Calculated properties

ordered Ta0.25Nb0.75Co2 in P-4m2, ε_biax = -3% in the (001) plane, all other strains zero by MACE-MPA-0 (machine-learned potential) => energy relative to the unstrained structure 41.27 meV per atom, average in-plane stress (tensile positive) -18.86 GPa
Zn2Ag2Sr in I4/mmm by DFT-LDA (remark: without LO-TO splitting) => top zone-centre optical mode 195 cm-1